## lithium bismuth antimonide (Li₉Bi₂Sb) (No. 71), (001) surface plane, film thickness 21.0 Å
BLYP results
calculated band gap: 0.7 eV

## Al₃PAs₂ (No. 156), Vac_{P}× center, simulation box of 24 atoms
revPBE results
remark: doubtful: the moment doesn't fit the electron count, so bands are partly filled on this k-mesh
calculated largest eigenvalue gap in the neighborhood of the Fermi level: 0.260 eV
calculated highest occupied to lowest unoccupied eigenvalue gap: 0.000 eV

## Ga₂AlAsSb₂ (No. 44), (100) surface plane, film thickness 8.5 Å
HSE06 hybrid DFT results
calculated minimum direct band gap: 1.216 eV

## Ca12Bi2PSb3O3 (Fmm2)
DFT (PBEsol) results
volume: 25 Å3/atom

## Ti2NbN3 (Immm), (001) surface, 4.6 Å film
DFT (PBE) results
mean nearest-neighbour distance: 2.089 angstrom
height difference between the highest and lowest nuclei in the film: 3.036 angstrom
shortest interatomic distance: 2.029 angstrom

## InGaAl2P4 (R3m), neutral P-on-Ga antisite, 32-atom cell, from the pure elements
SevenNet-l3i5 (machine-learned potential) results
E_f: 2.0 eV

## Hf₃C₂N (No. 139), (001) surface plane, film thickness 20.6 Å
MACE-MPA-0 (machine-learned potential) results
surface formation energy: 2.0 J/m²

## 3C-SiC (F-43m), (110) surface, 6.1 Å film, hydrogen-capped
PBE+D3(BJ) results
ionization potential (IP): 5.2 eV

## Cu₂SeBr (No. 160)
DFT (PBEsol) results
volume: 21 Å3/atom

## orthorhombic RuB₂, (100) surface plane, film thickness 10.0 Å
PET-MAD-S 1.6 (machine-learned potential) results
surface formation energy: 2.9 J/m²

## NiS (P42/mmc), neutral H interstitial, 32-atom cell
DFT (PBE) results
maximum displacement of a host atom from its unrelaxed position: 0.074 angstrom

## sodium thallium oxide (NaTlO₂) (No. 166), Cuᵢ× center, 28-atom supercell, referenced to the pure elements
MACE-MPA-0 (machine-learned potential) results
E_f: 1.7 eV